Simulation summary

r2SCAN meta-GGA predicts that a Zn atom (bonded to 4 O; 2.47 Å from the defect) at interstitial H (charge -1; as a hydroxyl; nearest metals Ga at 2.3 Å, Zn at 2.5 Å, Ga at 2.7 Å, Ga at 2.8 Å and Zn at 3.0 Å) in low-density amorphous InGaZnO<sub>4</sub> (4.75 g/cm³) (remark: such values missed their lab check; a learned potential made the glass; it may ionize in a larger cell; metals trap two of the electrons, and in HSE06 such forms are almost never as stable as charge +1; includes a lasting rearrangement of the glass) has a ⁶⁷Zn quadrupolar coupling constant C_Q of 18.1 MHz and an asymmetry parameter of the nuclear quadrupole interaction of 0.27.